DFT results

## a free-standing (100) film of 4 cation layers cut from monoclinic (P21/c) HfO2, bare
HSE06 on r²SCAN+rVV10 geometries results
remark: not checked against measurements; the k-mesh can miss a band edge
electron affinity from the bulk CBM, averaged over both surfaces: 3.03 eV